rutile tin dioxide (P4<sub>2</sub>/mnm)
functional: DD-r²SCANH with spin-orbit coupling
excess of the least direct gap over the band gap by DD-r2SCANH: 0.00 eV

Al<sub>4</sub>SiO<sub>8</sub> (F-43m)
functional: DD-r²SCANH
excess of the least direct gap over the band gap by DD-r2SCANH: 0.00 eV

LaBiO<sub>4</sub> (C2/c)
functional: DD-r²SCANH with spin-orbit coupling
excess of the least direct gap over the band gap by DD-r2SCANH: 0.42 eV

rhombohedral LiGaP2S6 (R3)
functional: DD-r²SCANH with spin-orbit coupling
excess of the least direct gap over the band gap by DD-r2SCANH: 0.18 eV

RbTaTeO<sub>6</sub> (Imma)
functional: DD-r²SCANH with spin-orbit coupling
excess of the least direct gap over the band gap by DD-r2SCANH: 0.46 eV

MgHfF<sub>6</sub> (Fm-3m)
functional: DD-r²SCANH with spin-orbit coupling
excess of the least direct gap over the band gap by DD-r2SCANH: 0.00 eV

InAlSb<sub>2</sub> (I-42d)
functional: DD-r²SCANH with spin-orbit coupling
excess of the least direct gap over the band gap by DD-r2SCANH: 0.00 eV

TlInGaI<sub>3</sub> (P2<sub>1</sub>/m)
functional: DD-r²SCANH with spin-orbit coupling
excess of the least direct gap over the band gap by DD-r2SCANH: 0.18 eV

BeGaAsTe (R3m)
functional: DD-r²SCANH with spin-orbit coupling
excess of the least direct gap over the band gap by DD-r2SCANH: 0.00 eV

lithium strontium phosphate (LiSrPO<sub>4</sub>) (P31c)
functional: DD-r²SCANH with spin-orbit coupling
excess of the least direct gap over the band gap by DD-r2SCANH: 0.00 eV

AlBP2 (I-42d)
functional: DD-r²SCANH
excess of the least direct gap over the band gap by DD-r2SCANH: 0.00 eV

IrSiSe<sub>3</sub> (P-31m)
functional: DD-r²SCANH with spin-orbit coupling
excess of the least direct gap over the band gap by DD-r2SCANH: 0.16 eV

RuN<sub>3</sub>Cl<sub>2</sub> (P-1)
functional: DD-r²SCANH with spin-orbit coupling
excess of the least direct gap over the band gap by DD-r2SCANH: 0.01 eV

rock-salt calcium telluride
functional: DD-r²SCANH with spin-orbit coupling
excess of the least direct gap over the band gap by DD-r2SCANH: 1.25 eV

As4S4 (I-42m)
functional: DD-r²SCANH with spin-orbit coupling
excess of the least direct gap over the band gap by DD-r2SCANH: 0.42 eV

half-Heusler lithium zinc phosphide
functional: DD-r²SCANH with spin-orbit coupling
excess of the least direct gap over the band gap by DD-r2SCANH: 0.69 eV